DFT results

V2AlN [R-3m] was studied in DFT-r2SCAN, where its near-Fermi-level density of states (DOS, window half-width ≈ 0.2 eV) equals 0.981 states/eV per atom and its avg. Fermi velocity v_F equals 2.444 10⁵ m/s.

Within SG4, the point defect Al(Zn) (site 2 of 5) in Y2AuZn7 [No. 21] (1 in 21) (remark: doubtful: it includes the strain energy of another functional's geometry) is found to have a substitutional energy of -0.39 eV.

Within DFT-HSE06, Sc4PdNi2Cu [No. 166] is found to have a near-Fermi-level density of states (DOS, window half-width ≈ 0.4 eV) of 0.502 states/eV per atom.

Within DFT (LDA), PtNiAl3 [No. 11] is found to have a near-Fermi-level density of states (DOS, window half-width ≈ 0.4 eV) of 0.231 states/eV per atom.

The point defect Te(Ge) in chalcopyrite ZnGeP2 (1 in 8) was studied in MACE-MPA-0+D3(BJ) (machine-learned potential), where its substitutional energy equals 2.26 eV.

Within SG4, SrIrCoO6 [No. 149] (remark: without LO-TO splitting) is found to have a highest optical phonon frequency at Γ of 713 cm^-1.

A sheet of ZrVSe4 [P2/m] (1 layer) was studied in r2SCAN+D3(BJ), where its total magnetic moment per atom equals 0.19 μB per atom.

The neutral point defect Al(Pt) (site 2 of 3) in Y2Pt4Al3Ge [No. 115] (30-atom cell) was studied in DFT-r2SCAN, where its near-Fermi-level density of states (DOS, window half-width ≈ 0.4 eV) equals 0.407 states/eV per atom.